According to r2SCAN+rVV10, DyPt₂Si₂ [I4/mmm, tetragonal] has a highest plasma frequency of any direction of 6.05 eV and a difference between the highest and the lowest plasma frequency of 1.24 eV.